Simulation summary

* Ta3Te2 (#139): r2SCAN+D4 exfoliation energy per unit area without the van der Waals term 8.6 meV/Å²
* ordered GaSb0.125P0.875 (#216): r²SCAN mass per unit volume 4.38 g/cm³, E_compound − E_competing phases 43 meV atom⁻¹, cohesive energy E_c 3.50 eV/atom
* NaInTe2 (I-42d): r²SCAN mass per unit volume 4.26 g/cm³, E_compound − E_competing phases -15 meV atom⁻¹, cohesive energy E_c 2.76 eV/atom
* ordered TiGe0.5Si1.5 (#59), antimony dissolved at low concentration: r²SCAN antimony heat of solution 1.39 eV, solution enthalpy ΔH_sol of Sb at the solid solubility limit 1.39 eV, misfit volume of Sb 11.0 Å3
* PdGeS3 (#12), Na_Pd: the study of a defect (r2SCAN+rVV10, against HSE06's band edges) E_f(defect) at E_F = (E_V + E_C)/2 for the most favorable chemical potentials 1.30 eV
* TlPd5As (#123): r²SCAN formation energy from the elements -0.38 eV/atom
* W4LaO12 (#229): GGA-PBEsol mass per unit volume 7.76 g/cm³, E_compound − E_competing phases -24 meV atom⁻¹, total DOS at the Fermi energy 0.20 per eV per atom
* Sn2Ag3Te4 (#15), (010) slab: the study of adsorption in HSE06+D4 (starting from r2SCAN+rVV10's structures) HSE06-D4 E_ad of H 0.08 eV
* MgCu2Sr2O2S2 (#139): HSE06 magnetic moment 0.00 μ_B/atom
* FeSbTe (#14), (010) slab: r²SCAN surface formation energy 0.65 J m⁻²
* pseudocubic Si3P4 (#215), (110) slab: r²SCAN surface formation energy 0.99 J m⁻²
* Bi4As2Se3 (#164): the study of doping limits (r2SCAN+rVV10, against HSE06's band edges) n-type doping limit below the conduction band minimum -0.02 eV, VBM-referenced Fermi energy at the hole-doping limit 0.64 eV
* Ba2MgO3 (C2/c): an estimate of Ce³⁺'s light (r2SCAN+U ΔSCF and a learned potential's force constants, scaled to measurement) estimated Ce³⁺ 5d→4f emission energy 2.55 eV
* RuNiLiSi (#216), (110) slab: RPBE (remark: on (110), O next to Li, H to Ru) DFT-RPBE H2O dissociation barrier relative to the adsorbed molecule 0.40 eV, RPBE transition-state energy for H2O dissociation -0.057 eV
* Zr3Li4O8 (#13): r2SCAN+rVV10 formation energy from the elements -3.10 eV/atom
* Ge2Te (Cmcm): r2SCAN+D4 formation energy from the elements 0.00 eV/atom